crystal  symmetry  system  theory  remark  result
F-covered RuAl(110) (1.0 F/nm² on the terrace)  -  etch step *Ru + *F → RuF(g) (the Ru is an adatom, and takes F from the terrace), 1.00 nm² cell  transition-state theory on r²SCAN+rVV10  not checked against measurements; r2SCAN+rVV10's magnetism here may be an artefact; the products lie above the transition state  base-10 logarithm of the rate constant over the barrier, in s⁻¹, at 25 °C 6.8; base-10 logarithm of the rate constant over the barrier, in s⁻¹, at 250 °C 9.3; base-10 logarithm of the rate constant over the barrier, in s⁻¹, at 600 °C 10.6
amorphous SiO2 between TiN(001) electrodes with 1.7 more O per nm²  -  Si atom (bonded to 2 O at 1.66 to 1.75 Å, 1 N at 1.90 Å and 1 Ti at 2.57 Å; 3.4 Å from the defect's centre; 2.0 Å into the amorphous SiO2 from the electrode's outer plane) at F on O's site (2.0 Å into the amorphous SiO2 from the electrode's outer plane) in a stack  r²SCAN ΔSCF  atoms' shifts narrowly missed their lab check; one small model of the interface; the oxide's binding energies are probably too high  Si 2p CEBE (zero at E_F, scale calibrated to one measured line) 101.49 eV
amorphous HfO₂ (6.7 OH per nm²) after substitution of Cl for OH at 6.7 per nm²  -  recoil ejection of HfCl4 from the surface, kick along the outward normal to the group HfCl4 as a whole with ligands that it shared with its neighbours, which has 2 Hf-O and 4 Cl-Hf bonds to the surface and whose Hf lies 2.37 Å below the highest atom, 1.19 nm² cell at 0 K, one trajectory after a recoil of 11.8 eV  r²SCAN molecular dynamics  a learned potential made the glass  perpendicular kinetic energy E_⊥ of HfCl₄ at 305.03 fs 0.61 eV
Ga₃AlP₄ (gallium aluminum phosphide)  #215  Re_{Al} center, an ordered alloy  DFT-r2SCAN  the spin is unsure  Re site-projected magnetic moment inside the PAW augmentation sphere, defect charge -1 0.40 μB